DFT results

| Formula | Case | Method | Remark | net areal density of Ru atoms added per cycle at 200 °C [atoms/nm²] | net areal density of Si atoms added per cycle at 200 °C [atoms/nm²] | net areal density of Ru atoms added per cycle at 300 °C [atoms/nm²] | net areal density of Si atoms added per cycle at 300 °C [atoms/nm²] |
|---|---|---|---|---|---|---|---|
| thermal ALD of RuSi on Ru/Si-terminated CsCl-type RuSi(110) from [RuCl2(CO)3]2, then SiH3Cl | doses: 10 Pa for 2 s then 100 Pa for 10 s, with 5 s purges | a mean-field microkinetic model on rev-vdW-DF2 (worse than guessing on published processes) | this model missed its lab check; growth from the precursor alone may be false; the model has no sink for the precursor's carbon, so any that stays limits growth; some by-products' volatility is assumed; self-limited growth, off the film's composition; the amount may depend on the film's assumed reach | 14 | 21 | 16 | 24 |